Simulation summary

We ran OFR2 on Mg3BN3 (magnesium boron nitride) (#123) (under +2.4% shear between [110] and [001]) and found that its energy relative to the unstrained cell is 0.403 meV/atom and its shear stress is 0.568 GPa. When 15R-silicon carbide (#160) ((11-20) biaxial strain, ε_∥ = +1.6%, ε_⊥ = 0) is calculated with r2SCAN meta-GGA, the energy relative to the unstrained cell is 9.628 meV/atom and the mean in-plane stress, positive in tension is 9.042 GPa.